Computed values

formula; case; method; remark; result
gaseous OsO4; name: osmium tetroxide; binary-encounter-Bethe (BEB) theory on G0W0 levels//ωB97X-D3(BJ); not checked against measurements; "electron-impact ionisation rate coefficient for Maxwellian electrons at kT = 2 eV 6.6e-17 m³/s; electron-impact ionisation rate coefficient for Maxwellian electrons at kT = 3 eV 8.4e-16 m³/s; electron-impact ionisation rate coefficient for Maxwellian electrons at kT = 5 eV 7.7e-15 m³/s; electron-impact ionisation rate coefficient for Maxwellian electrons at kT = 10 eV 5.1e-14 m³/s"
gaseous VH2; name: vanadium dihydride; binary-encounter-Bethe (BEB) theory on G0W0 levels//ωB97X-D3(BJ); not checked against measurements; "electron-impact ionisation rate coefficient for Maxwellian electrons at kT = 2 eV 4.1e-16 m³/s; electron-impact ionisation rate coefficient for Maxwellian electrons at kT = 3 eV 2.6e-15 m³/s; electron-impact ionisation rate coefficient for Maxwellian electrons at kT = 5 eV 1.3e-14 m³/s; electron-impact ionisation rate coefficient for Maxwellian electrons at kT = 10 eV 5.4e-14 m³/s"
gaseous AlCl3(py); name: trichloro(pyridine)aluminium; binary-encounter-Bethe (BEB) theory on G0W0 levels//ωB97X-D3(BJ); not checked against measurements; "electron-impact ionisation rate coefficient for Maxwellian electrons at kT = 2 eV 5.1e-16 m³/s; electron-impact ionisation rate coefficient for Maxwellian electrons at kT = 3 eV 4.8e-15 m³/s; electron-impact ionisation rate coefficient for Maxwellian electrons at kT = 5 eV 3.3e-14 m³/s; electron-impact ionisation rate coefficient for Maxwellian electrons at kT = 10 eV 1.8e-13 m³/s"
gaseous SiClBr; name: bromochlorosilylene; binary-encounter-Bethe (BEB) theory on G0W0 levels//ωB97X-D3(BJ); not checked against measurements; "electron-impact ionisation rate coefficient for Maxwellian electrons at kT = 2 eV 3.6e-16 m³/s; electron-impact ionisation rate coefficient for Maxwellian electrons at kT = 3 eV 2.9e-15 m³/s; electron-impact ionisation rate coefficient for Maxwellian electrons at kT = 5 eV 1.9e-14 m³/s; electron-impact ionisation rate coefficient for Maxwellian electrons at kT = 10 eV 9e-14 m³/s"
gaseous WI5; name: tungsten pentaiodide; binary-encounter-Bethe (BEB) theory on G0W0 levels//ωB97X-D3(BJ); not checked against measurements; "electron-impact ionisation rate coefficient for Maxwellian electrons at kT = 2 eV 2.5e-15 m³/s; electron-impact ionisation rate coefficient for Maxwellian electrons at kT = 3 eV 1.6e-14 m³/s; electron-impact ionisation rate coefficient for Maxwellian electrons at kT = 5 eV 8.2e-14 m³/s; electron-impact ionisation rate coefficient for Maxwellian electrons at kT = 10 eV 3.3e-13 m³/s"
gaseous Zr(NCO)(NMe2)3; name: tris(dimethylamido)(isocyanato)zirconium; binary-encounter-Bethe (BEB) theory on G0W0 levels//ωB97X-D3(BJ); not checked against measurements; "electron-impact ionisation rate coefficient for Maxwellian electrons at kT = 2 eV 1.2e-15 m³/s; electron-impact ionisation rate coefficient for Maxwellian electrons at kT = 3 eV 8.2e-15 m³/s; electron-impact ionisation rate coefficient for Maxwellian electrons at kT = 5 eV 4.9e-14 m³/s; electron-impact ionisation rate coefficient for Maxwellian electrons at kT = 10 eV 2.5e-13 m³/s"
gaseous C2H3; name: vinyl radical; binary-encounter-Bethe (BEB) theory on G0W0 levels//ωB97X-D3(BJ); not checked against measurements; "electron-impact ionisation rate coefficient for Maxwellian electrons at kT = 2 eV 1.4e-16 m³/s; electron-impact ionisation rate coefficient for Maxwellian electrons at kT = 3 eV 1.1e-15 m³/s; electron-impact ionisation rate coefficient for Maxwellian electrons at kT = 5 eV 7.1e-15 m³/s; electron-impact ionisation rate coefficient for Maxwellian electrons at kT = 10 eV 3.6e-14 m³/s"
gaseous CoCl(CO); name: carbonylchlorocobalt; binary-encounter-Bethe (BEB) theory on Hartree-Fock orbitals with an ωB97M-V threshold; not checked against measurements; "electron-impact ionisation rate coefficient for Maxwellian electrons at kT = 2 eV 2.2e-16 m³/s; electron-impact ionisation rate coefficient for Maxwellian electrons at kT = 3 eV 1.7e-15 m³/s; electron-impact ionisation rate coefficient for Maxwellian electrons at kT = 5 eV 1.1e-14 m³/s"
gaseous SeMe(NiPr2); name: (diisopropylamido)(methyl)selenium; binary-encounter-Bethe (BEB) theory on Hartree-Fock orbitals with an ωB97M-V threshold; not checked against measurements; "electron-impact ionisation rate coefficient for Maxwellian electrons at kT = 2 eV 9.6e-16 m³/s; electron-impact ionisation rate coefficient for Maxwellian electrons at kT = 3 eV 6.2e-15 m³/s; electron-impact ionisation rate coefficient for Maxwellian electrons at kT = 5 eV 3.6e-14 m³/s; electron-impact ionisation rate coefficient for Maxwellian electrons at kT = 10 eV 1.8e-13 m³/s"
gaseous Rh(MeCp)(C2H4)2; name: bis(ethylene)(methylcyclopentadienyl)rhodium; binary-encounter-Bethe (BEB) theory on G0W0 levels//ωB97X-D3(BJ); not checked against measurements; "electron-impact ionisation rate coefficient for Maxwellian electrons at kT = 2 eV 2e-15 m³/s; electron-impact ionisation rate coefficient for Maxwellian electrons at kT = 3 eV 1.2e-14 m³/s; electron-impact ionisation rate coefficient for Maxwellian electrons at kT = 5 eV 6e-14 m³/s; electron-impact ionisation rate coefficient for Maxwellian electrons at kT = 10 eV 2.7e-13 m³/s"
gaseous ZrCp(OH)2; name: (cyclopentadienyl)dihydroxozirconium; binary-encounter-Bethe (BEB) theory on G0W0 levels//ωB97X-D3(BJ); not checked against measurements; "electron-impact ionisation rate coefficient for Maxwellian electrons at kT = 2 eV 1.7e-15 m³/s; electron-impact ionisation rate coefficient for Maxwellian electrons at kT = 3 eV 8.3e-15 m³/s; electron-impact ionisation rate coefficient for Maxwellian electrons at kT = 5 eV 3.9e-14 m³/s; electron-impact ionisation rate coefficient for Maxwellian electrons at kT = 10 eV 1.7e-13 m³/s"
gaseous CF3I; name: trifluoroiodomethane; binary-encounter-Bethe (BEB) theory on G0W0 levels//ωB97X-D3(BJ); not checked against measurements; "electron-impact ionisation rate coefficient for Maxwellian electrons at kT = 2 eV 2.1e-16 m³/s; electron-impact ionisation rate coefficient for Maxwellian electrons at kT = 3 eV 1.7e-15 m³/s; electron-impact ionisation rate coefficient for Maxwellian electrons at kT = 5 eV 1.1e-14 m³/s; electron-impact ionisation rate coefficient for Maxwellian electrons at kT = 10 eV 6.1e-14 m³/s"